Simulation summary

At the rev-vdW-DF2//r2SCAN+rVV10 level, HNMe2 adsorbed on fluorinated bixbyite Y2O3(111), with 9.3 F per nm² (molecularly adsorbed at 0.52 per nm²) (remark: not checked against measurements; one of several forms of this termination) shows a ΔE_ads (negative means binding) of -1.04 eV.

At the r2SCAN on HSE06 geometries level, Pb on Si's site in beta-Si3N4 [P63/m] (charge -1, spin 1/2, about Cs symmetry, nucleus: Si with 4 N at 1.66 to 1.76 Å, 3.22 Å from the atom with the most spin, mean of 2 alike) (remark: this charge is never the stable one) shows a spin-up minus spin-down electron count in the atom's Voronoi cell of 0.006 electrons.

At the r²SCAN level, C trapped at a vacancy of W in tungsten silicide [#139] (C in 5-fold Si coordination) shows a lowest of the three local vibrational mode energies of C (host atoms fixed) of 69 meV, a C vibrational energy ħω (middle of three modes, frozen host lattice) of 69 meV and an energy of the highest of the three local vibrational modes of C in a frozen host lattice of 92 meV.

At the ωB97M-V/SMD//B3LYP-D4 with 12 explicit outer waters plus a DLPNO-CCSD(T) correction found without them level, the aqueous equilibrium [Ta(C2O4)(OH)4]⁻ + C2H2O4 ⇌ [Ta(C2O4)2(OH)2(H2O)]⁻ + H2O (ligand, in any protonation state: oxalate) (remark: not checked against measurements, and ωB97M-V/SMD's mean absolute error on binding constants is 2.5 log units) shows a common logarithm of the reaction equilibrium constant at 25 °C of 5.7.

According to HSE06 ΔSCF on r2SCAN+rVV10 geometries, a surface O atom (bonded to 2 Hf, and to Zr of the adsorbate; 0.7 Å below the adsorbate-free surface's top heavy atom) beside the adsorbed product of the step O-H* + O-Zr(NMe2)3* → (O)2Zr(NMe2)2* + HNMe2 (earlier: Zr(NMe2)4 binds at O-H and loses NMe2 as HNMe2) on hydroxyl-covered monoclinic HfO2(-111) with OH densities of 2.3 nm⁻² (terminal) and 2.3 nm⁻² (bridging) (adsorbed at a surface density of 0.76 × 10¹⁴ per cm²) (remark: its lab check passed, but had no case like this; the product may have lower forms) has an O 1s BE (vs. E_vac of the adsorbate-free surface, one-point calibration to experiment) of 534.74 eV and an O 1s chemical shift referenced to the substrate's own O 1s line of -0.45 eV.

At the DD-PBE0 on HSE06 geometries level, O on N's site next to Si on B's site in h-BN [P63/mmc] (at the measured lattice, charge -1, spin 1/2, about C1 symmetry, nucleus: O with 2 B at 1.39 to 1.40 Å, part of the defect, 2.37 Å from the atom with the most spin) (remark: this charge is never the stable one) shows an isotropic ¹⁷O HFCC of -80.6 MHz, a uniaxial hyperfine constant b of the oxygen-17 nucleus (A∥ = a + 2b) of -9.51 MHz, a nuclear quadrupole coupling constant of ¹⁷O of -5.55 MHz and a spin-up minus spin-down electron count in the atom's Voronoi cell of 0.080 electrons.

According to LDA on r2SCAN+rVV10 geometries, a shorted capacitor of tetragonal (P4mm) PbZr0.5Ti0.5O3 (001) between Pd(001) electrodes (16 cation planes thick, ending in (Zr,Ti)O2 below and PbO above, ordered alloy, fcc Pd strained to fit the film, single domain, polarized away from the top interface) (remark: not checked against measurements; an interface reacted) has an electric field in the film perpendicular to the interfaces (positive in the polarisation direction) of -3.7 MV/cm.

According to GGA-PBEsol, the band of the O-H stretch of weakly hydrogen-bonded OH bonded to Ru and Si (one mode per cell) at the reacting site after the step O-Ru(EtCp)* + N2H4 → O-Ru(NHNH2)* + EtCpH (earlier: Ru(EtCp)(dmpd) binds at O-H and loses dmpd as Hdmpd; dmpd = 2,4-dimethylpentadienyl) on α-cristobalite SiO2(101) with 4.9 single silanols per nm² (1.6 nm² cell) (remark: such values missed their lab check in r2SCAN+rVV10; the product may have lower forms) has a harmonic vibrational frequency of 3346 cm⁻¹.

At the optB88-vdW on rev-vdW-DF2 geometries level, an ordered monolayer of the silanetriol C4H12O3Si (O-H* + R-Si(OH)3 → O-Si(OH)2R* + H2O, R = butyl) on Si(111), with one OH on each top Si atom (grafting density 3.13 molecules/nm², 2 per simulation cell) (remark: this kind of calculation missed its lab check; such changes were mostly too negative; the silanes aren't cross-linked) shows a ΔWF upon coating (vacuum-level offset, band bending not included) of 0.73 eV.

At the r2SCAN+rVV10 level, a shorted capacitor of polar (Pca21) Hf0.5Zr0.5O2 (001) between Ti-ended TiN(111) electrodes (8 cation planes thick, ordered alloy, rock-salt TiN strained to fit the film, abrupt single-domain model, polarization counted from cubic fluorite, with Pt in place of the metal of the electrode's first plane at its top interface, polarized away from the top interface) (remark: not checked against measurements; an electrode reconstructed; the film became distorted at an interface) shows a normal component of the zero-field polarization for the geometry of the film's central layers, measured from centrosymmetric cubic fluorite of 29.4 μC/cm², a displacement field D in the middle of the film of 24.0 μC/cm² and an out-of-plane strain at the film center relative to bulk with the same in-plane lattice parameters of 0.7 %.

At the r2SCAN+rVV10 level, an O vacancy near the interface of orthorhombic Hf0.5Zr0.5O2(100) on amorphous Al2O3 (1.3 Å into the amorphous Al2O3 from interface 1, total charge 0, reaction: the O vacancy + H2 → 2 H on its cations) (remark: one path at one site in one model; the H2 is bound to the site; the reactants have a lower arrangement; not checked against measurements) shows an initial-state energy on the reaction path, measured from the bare neutral site and isolated H2 of 1.32 eV.

At the binary-encounter-Bethe (BEB) theory on G0W0 levels//ωB97X-D3(BJ) level, gaseous Ge(SiH3)3 (name: tris(silyl)germanium) (remark: this method missed its lab check) shows a maximum total electron ionization cross section σ_max of 18.7 Å².

At the r2SCAN+rVV10 level, ZrO2:Eu (Pca2₁, 12.5% cation-site substitution, 3.12% of O sites vacant for charge balance) (unstressed, disorder represented by a single Zr28Eu4O62 quasirandom cell) (remark: not checked against measurements; a more distorted form of the stress-free polar phase is lower) shows a BH of 205 GPa and a VRH shear modulus of 88 GPa.

At the r2SCAN ΔSCF on r2SCAN+rVV10 geometries level, a C atom (bonded to H, 2 C and Ru; C-C 1.44 to 1.51 Å, C-Ru 2.15 Å; one of 2 alike) of intact adsorbed (benzene)(1,3-cyclohexadiene)ruthenium on clean W(110) (adsorbed at a surface density of 0.88 × 10¹⁴ per cm²) (remark: not checked against measurements; partly dissociated, with a bond stretched by over 18%) shows a core-level C 1s binding-energy shift (relative to C bonded to H, 2 C and Ru in gaseous Ru(C6H6)(chd), a weighted mean over 7 such atoms, after adding the adsorbate-free surface's work function) of -1.00 eV, an initial-state part of the C 1s shift (relative to C bonded to H, 2 C and Ru in gaseous Ru(C6H6)(chd), a weighted mean over 7 such atoms, after adding the adsorbate-free surface's work function) of 1.16 eV and a final-state (screening) part of the C 1s shift (relative to C bonded to H, 2 C and Ru in gaseous Ru(C6H6)(chd), a weighted mean over 7 such atoms, after adding the adsorbate-free surface's work function) of -2.16 eV.

At the r²SCAN level, W in place of Ru at the RuAl(110) / TaN(0001) (WC-type, Ta-terminated) coincidence interface (Γ = 1/1.51 atoms/nm², 6:10 interface supercell, twisted by 24.7°, TaN lattice strained 1.6% and -0.5%) (remark: not checked against measurements; an idealized interface, with no sites tried inside the TaN; the host has moments that may be an artifact; the conductor would break within itself first) shows an E_seg,FS (substitutional site in bulk RuAl, solute on the RuAl fracture surface, negative if favourable) of -0.99 eV.

At the r²SCAN level, an O atom (bonded to 3 In and 1 Zn at 1.97 to 2.31 Å) in In-Ga-Zn oxide (amorphous, 4:1:1 metal atomic ratio) (quenched sample no. 5, free of defects) (remark: such values missed their lab check; a learned potential made the glass) shows a C_Q (e²qQ/h) of ¹⁷O of -0.91 MHz and a ηQ of 0.78.